Calculated properties

C22H32Se4 [#2], using the C22H32S4 cell parameters by r2SCAN+D3(BJ) (remark: doubtful) => average electron effective mass 3.87 m_0
Co2AgSi4 [R-3m] by DFT-r2SCAN => incompressibility 129 GPa
antiperovskite TlSc3C by DFT-r2SCAN => polycrystalline longitudinal sound velocity 5.990 km/s, shear sound speed (polycrystalline) 3.783 km/s, Θ_D (elastic) 466.4 K
AgGdOSe [#129] by r2SCANh => maximum atom-resolved spin moment 6.782 μ_B
Rh3Zn3Ti2 [#166] by DFT-r2SCAN => V/N 14.2 Å3/atom
Cu6SiO8 [#216] by SevenNet-0 (machine-learned potential) => V/N 14.3 Å3/atom
RuCrP [#62] by HLE16 => net magnetization 0.00 μB/atom
Bi2Sb4SeTe8 [#8], +2.4% equibiaxial strain in (001) by MACE-MPA-0+D3(BJ) (machine-learned potential) => V/N 32.2 Å3/atom
AlWSe4 [#65] by BEEF-vdW => V/N 23.2 Å3/atom
C2H4O2SSe [#7] by RS-DDH => computed direct gap E_g,dir 5.881 eV
Mn6PdFe2 [#12] by DFT-PBEsol (remark: not the ground state; doubtful) => density of states within about 0.2 eV of the Fermi energy 1.208 states/eV per atom, spin polarisation of the electronic states near the Fermi level 1.90 %, maximum atom-resolved spin moment 1.973 μ_B
InWBa2O6 [#225] by optPBE-vdW => computed electronic band gap 0.00 eV